Computed values

r²SCAN on HSE06 geometries gives a pair made of an O vacancy defect and a substitutional Ba impurity at the Hf site in baddeleyite-type HfO₂ (charge +1, spin 1/2, on the O site with 3 Hf at a mean 2.08 Å, about C1 symmetry, nucleus: Hf with 7 O at 2.05 to 2.26 Å, 2.25 Å from the atom with the most spin) (remark: this charge is never the stable one; the isotropic part lacks core polarization) a ¹⁷⁷Hf Fermi contact hyperfine interaction of -11.5 MHz and a dipolar ¹⁷⁷Hf hyperfine coupling constant T (A∥ = a_iso + 2T) of 0.33 MHz.